Calculated properties

We ran HSE12 on Co substituting for Al (Co(Al)) (site 2 of 2) in D022 niobium trialuminide (site fraction 1/27) (remark: doubtful) and found that its net spin magnetization integrated over the cell is 2.804 μB. We ran r2SCAN+rVV10 on a neutral Ag-on-Ca antisite in CaAgF3 (space group R3c) (30-atom cell) and found that its net spin magnetization integrated over the cell is 1 μB and its highest spin magnetic moment among all atomic sites is 0.574 μB. We ran PBEsol+U on F substituting for O (F(O)) (site 4 of 5) in triclinic Li2UMo2O10 (space group P-1) (F doping level: 5%) and found that its net spin magnetization integrated over the cell is 1 μB and its highest spin magnetic moment among all atomic sites is 0.699 μB. When Co substituting for Se (Co(Se)) in beta-indium monoselenide (Co doping level: 25%) is calculated with MGGAC (remark: doubtful), the net spin magnetization integrated over the cell is 0.362 μB and the highest spin magnetic moment among all atomic sites is 0.577 μB. When P substituting for O (P(O)) (site 3 of 3) in triclinic K2LiBO3 (space group P1) (site fraction 1/18) is calculated with r2SCAN+rVV10, the net spin magnetization integrated over the cell is 1 μB and the highest spin magnetic moment among all atomic sites is 0.289 μB. We ran r²SCAN on Te substituting for Ag (Te(Ag)) in wurtzite-stannite Ag2HgSnSe4 (site fraction 1/8) and found that its net spin magnetization integrated over the cell is 1 μB and its highest spin magnetic moment among all atomic sites is 0.354 μB. When As substituting for S (As(S)) (site 1 of 5) in monoclinic HgZn6S5Se2 (space group Cm) (site fraction 1/15) is calculated with HSE06 (remark: doubtful), the net spin magnetization integrated over the cell is 0.000 μB and the highest spin magnetic moment among all atomic sites is 0.115 μB. We ran r2SCAN+D3(BJ)-ATM on Y substituting for Zr in ZrV2O7 (space group Pa-3) (1 in 4) and found that its net spin magnetization integrated over the cell is 1 μB and its highest spin magnetic moment among all atomic sites is 0.056 μB. When Li substituting for Sc (Li(Sc)) in thortveitite-type scandium disilicate (site fraction 1/8) is calculated with PBEsol, the net spin magnetization integrated over the cell is 2 μB and the highest spin magnetic moment among all atomic sites is 0.313 μB. When a neutral In vacancy in Sc2InN3 (space group Pmmm) (24-atom cell) is calculated with PBEsol+SOC (remark: doubtful: the moment doesn't fit the electron count, so bands are partly filled on this k-mesh), the net spin magnetization integrated over the cell is 2.421 μB, the highest spin magnetic moment among all atomic sites is 0.329 μB and the magnitude of the largest atomic orbital magnetic moment is 0.001 μB. When S substituting for N (S(N)) (site 4 of 6) in trigonal ScGa2Al3N6 (space group P3m1) (site fraction 1/18) is calculated with PBEsol (remark: doubtful: the moment doesn't fit the electron count, so bands are partly filled on this k-mesh), the net spin magnetization integrated over the cell is 0.886 μB and the highest spin magnetic moment among all atomic sites is 0.083 μB. We ran r²SCAN on Sb substituting for Te (Sb(Te)) (site 4 of 6) in rhombohedral Cd6HgSeTe6 (space group R3m) (site fraction 1/18) (remark: doubtful: the moment doesn't fit the electron count, so bands are partly filled on this k-mesh) and found that its net spin magnetization integrated over the cell is 0.556 μB and its highest spin magnetic moment among all atomic sites is 0.093 μB. When a substitutional Zn impurity at the B site in AlBNP (space group P3m1) (site fraction 1/9) is calculated with PBEsol (remark: doubtful), the net spin magnetization integrated over the cell is 0.459 μB and the highest spin magnetic moment among all atomic sites is 0.023 μB. We ran r2SCAN+rVV10 on a neutral native Ag interstitial (Ag(i)) in cubic Cs2AgFeCl6 (cesium silver iron chloride) (space group Fm-3m) (periodic cell with 40 atoms) (remark: not the ground state) and found that its net spin magnetization integrated over the cell is 19 μB and its highest spin magnetic moment among all atomic sites is 3.975 μB. We ran HLE17 on the neutral Se vacancy (V(Se)) in triclinic Ac2MnO2Se2 (space group P-1) (periodic cell with 28 atoms) and found that its net spin magnetization integrated over the cell is 0.003 μB and its highest spin magnetic moment among all atomic sites is 4.541 μB. We ran r²SCAN on the neutral Ba vacancy (V(Ba)) in rhombohedral BaMg2As2O8 (space group R-3) (periodic cell with 52 atoms) and found that its net spin magnetization integrated over the cell is 2 μB and its highest spin magnetic moment among all atomic sites is 0.199 μB. We ran mTASK on the neutral F vacancy (V(F)) in tetragonal ordered Ba0.75Ca0.25F2 (space group I4/mmm) (periodic cell with 24 atoms) and found that its net spin magnetization integrated over the cell is 1 μB and its highest spin magnetic moment among all atomic sites is 0.036 μB. We ran AM05 on P substituting for O (P(O)) (site 1 of 2) in rhombohedral Mg2ScNbO6 (space group R3) (site fraction 1/24) and found that its net spin magnetization integrated over the cell is 1 μB and its highest spin magnetic moment among all atomic sites is 0.608 μB. When Os substituting for Fe (Os(Fe)) in tetragonal FePd5Sb (space group P4/mmm) (site fraction 1/4) is calculated with mBEEF (remark: doubtful), the net spin magnetization integrated over the cell is 1.503 μB. When Ti substituting for In (Ti(In)) in rhombohedral ordered In0.5Ga0.5AlO3 (space group R-3) (site fraction 1/4) is calculated with LDA, the net spin magnetization integrated over the cell is 0.926 μB and the highest spin magnetic moment among all atomic sites is 0.774 μB. When neutral K on the La site (K(La)) in orthorhombic KLaTi2O6 (space group Imm2) (periodic cell with 40 atoms) is calculated with PBEsol (remark: doubtful), the net spin magnetization integrated over the cell is 0.198 μB and the highest spin magnetic moment among all atomic sites is 0.014 μB. We ran WC on In substituting for Sn (In(Sn)) in rhombohedral NiSnF6 (space group R-3) (site fraction 1/4) and found that its net spin magnetization integrated over the cell is 9 μB and its highest spin magnetic moment among all atomic sites is 1.834 μB. When Zr substituting for Sc (Zr(Sc)) (site 2 of 2) in trigonal ScInGaN3 (space group P3m1) (site fraction 1/6) is calculated with r²SCAN (remark: doubtful), the net spin magnetization integrated over the cell is 0.182 μB and the highest spin magnetic moment among all atomic sites is 0.016 μB. When Sb substituting for Ti (Sb(Ti)) in orthorhombic AgCrTiS4 (space group I2_12_12_1) (site fraction 1/4) is calculated with mBEEF (remark: doubtful), the net spin magnetization integrated over the cell is 11 μB.